We ran a collision-limit estimate on r2SCAN-D4//PBE0-D3(BJ) on the gas-phase reaction BiCl2(NEt2) → BiCl2 + NEt2 (remark: not checked against measurements) and found that its log10 of the upper limit to the high-pressure-limit rate constant (s⁻¹) at 200 °C is 1.1, its log10 of the upper limit to the high-pressure-limit rate constant (s⁻¹) at 300 °C is 4.3 and its log10 of the upper limit to the high-pressure-limit rate constant (s⁻¹) at 400 °C is 6.6.
When a C atom (bonded to 2 H and C; one of 2 alike) of gaseous 1,3-butadiene (isolated molecule) is calculated with r2SCAN+rVV10, the carbon–hydrogen bond length is 1.08 angstrom and the bond length d(C-C) is 1.34 angstrom.
We ran RPBE on rescaled r2SCAN geometries on a freestanding (111) thin film (t = 3.92 nm) of Cu (No. 225) (19 monolayers, 300 K, transport along [10-1]) (remark: not checked against measurements) and found that its ballistic Landauer conductance per width is 57.5 G₀/nm, its ballistic conductance normalised to cross-sectional area is 1.11 ×10¹⁵ S/m², its ballistic conductance per unit area normalised by its bulk value is 0.989 and its electrical conductivity normalized to the bulk value for the same constant relaxation time is 0.936.
We ran r2SCAN with semicore states on an In atom (bonded to 6 O at 2.07 to 2.25 Å) in amorphous In-Ga-Zn oxide (In:Ga:Zn = 3:1:2) (defect-free, quenched sample 5) (remark: such values missed their lab check, which had only other elements; a learned potential made the glass) and found that its ¹¹⁵In NMR quadrupolar coupling parameter C_Q is -215 MHz.
We ran PBEsol ΔSCF on r2SCAN+rVV10 geometries on an Al atom (in C4H10Al; bonded to 2 C, and to 2 O of the surface) of the adsorbed product of the step O-H* + AlEt3 → O-AlEt2* + C2H6 on α-cristobalite SiO2 (101) with silanol number αOH = 4.9 nm⁻² (single silanols) (adsorption density 0.61 nm⁻²) (remark: its lab check passed, but had no case like this; its calibration, in a metal, may not carry over; the product may have lower forms) and found that its Al 2p3/2 XPS binding energy referred to the vacuum level of the surface before adsorption and calibrated to a single measured peak is 78.53 eV.
We ran harmonic transition-state theory on r2SCAN+rVV10//rev-vdW-DF2 on *Al(N(CH3)2)3Cl → *Al(N(CH3)2)2Cl + *N(CH3)2 on Al3Ta(110) (Al-terminated) (remark: the same calculation in rev-vdW-DF2 missed its lab check on barriers; the barrier may be too low, as DFT didn't follow the whole path) and found that its lg(k_fwd/s⁻¹) at 200 °C is 10.0, its lg(k_fwd/s⁻¹) at 300 °C is 10.5, its lg(k_fwd/s⁻¹) at 400 °C is 10.9 and its log10 of the reverse reaction rate per site in s⁻¹ at unit coverages and 300 °C is 0.5.
When the reaction SiH3N(CH3)2* → N(CH3)2* + SiH3* on Si-terminated IrSi(011) (axes b < a < c) precovered with 3.8 PF3 per nm² (supercell area of 1.57 nm²) is calculated with RPBE//rev-vdW-DF2 (remark: only an estimate, as no saddle converged; the reactant is unbound in this method, so this means little), the reaction barrier measured from the adsorbed reactant is 1.03 eV.
When Ti in an interstitial position (Ti_i) in In3AlAs4 (No. 215) (chemically ordered alloy) is calculated with r2SCAN+rVV10 (remark: the spin is unsure; a lower state may be missing), the number of unpaired electrons in the +4 charge state is 0.0, the number of unpaired electrons in the +3 charge state is 1, the number of unpaired electrons in the +2 charge state is 2, the number of unpaired electrons in the +1 charge state is 3, the Ti local moment for q = +3 (PAW sphere) is 0.86 Bohr magnetons and the Ti local moment for q = +2 (PAW sphere) is 1.33 Bohr magnetons.